Calculated properties

compound & symmetry & method & remark & ΔE_f [eV/atom] & measured \\
\hline
monoclinic Hf4N5 & C2/m & optB88-vdW & doubtful: it includes the strain energy of another functional's geometry & -2.07 & - \\
orthorhombic Sn3MgO4 & Amm2 & r2SCAN & doubtful: it includes the strain energy of another functional's geometry & -1.64 & - \\
rhombohedral Pt6In8Si & R-3 & PBEsol & - & -0.49 & - \\
monoclinic Pb3P2O8 & C2/m & MACE-MPA-0 (machine-learned potential) & doubtful: it includes the strain energy of another functional's geometry & -2.02 & Pb3P2O8 (C2/c): formation enthalpy = -620.3 kcal/mol (single crystal, 298 K) \\